DFT results

1. Pb2PaVO6 (space group P21/c): r2SCAN shifted to the HSE06 gap long-wavelength refractive index 2.34, high-frequency dielectric constant 5.49, refractive index at 589 nm 2.44, long-wavelength birefringence 0.077, birefringence Δn at 589 nm 0.092, photon energy at which the direct absorption coefficient reaches 1 μm⁻¹ 2.67 eV